With r²SCAN+rVV10, we obtain for the reaction O-H* + Ru(PhEt)(Et-chd) → O-Ru(PhEt)(Et-chd·H)* (Ru(PhEt)(Et-chd) = (1-ethyl-1,4-cyclohexadiene)(ethylbenzene)ruthenium) at a full inhibitor layer of acetic acid (bound by AcOH + OH* → C2H3O2* + H2O; 0.7 per nm²) on methylated a-SiO2 representing SiOCH, with surface densities of 2.8 nm⁻² for Si-CH3 and 1.4 nm⁻² for OH (1.45 nm² cell) (remark: one patch of a glass that a learned potential made; the slab may have a lower form) a Bader charge of the reacting O atom at the transition state of -1.57 e, a Bader charge of the reacting H atom at the transition state of 0.17 e, a Bader charge of the reacting Ru atom at the transition state of 0.81 e and a Bader charge of the reacting C atom at the transition state of -0.11 e.

With r²SCAN+rVV10, we obtain for the reaction O-H* + (O)2GaEt* → (O)3Ga* + C2H6 (later ligand exchange; following O-H* + GaEt3 → O-GaEt2* + C2H6 and then O-H* + O-GaEt2* → (O)2GaEt* + C2H6; the grafted Ga is bonded to two O and two OH of the surface) on hydroxylated (010) surface of β-Ga2O3 with terminal and bridging OH densities of 5.8 and 5.8 nm⁻², respectively (1.37 nm² cell) a Bader charge of the reacting O atom at the transition state of -1.28 e, a Bader charge of the reacting H atom at the transition state of 0.41 e, a Bader charge of the reacting Ga atom at the transition state of 1.91 e and a Bader charge of the reacting C atom at the transition state of -0.42 e.

With r²SCAN+rVV10, we obtain for the reaction Ru(PhEt)(Et-chd·H)* + H2 → RuH(PhEt)(Et-chd·H)* + H* (with that H on an atom that held the fragment) on a-Al2O3 with 7.2 OH groups per nm² after chemisorption of Ru(PhEt)(Et-chd) at a surface O-H site to form O-Ru(PhEt)(Et-chd·H)* (1.11 nm² cell) (remark: one patch of a glass that a learned potential made; the reference surface relaxed to a lower form; the slab has a lower form; the surface rearranged as it relaxed) a Bader charge of the reacting O atom at the transition state of -1.66 e and a Bader charge of the reacting Ru atom at the transition state of 0.83 e.

With r²SCAN+rVV10, we obtain for the reaction O-H* + Hf(MeCp)2Me(OMe) → O-Hf(MeCp)2(OMe)* + CH4 (first ligand exchange) on hydroxylated monoclinic HfO2(-111), with 2.3 terminal OH and 2.3 bridging OH per nm² (1.31 nm² cell) (remark: other bonds change too) a Bader charge of the reacting O atom at the transition state of -1.30 e, a Bader charge of the reacting H atom at the transition state of 0.48 e, a Bader charge of the reacting Hf atom at the transition state of 2.35 e and a Bader charge of the reacting C atom at the transition state of -0.43 e.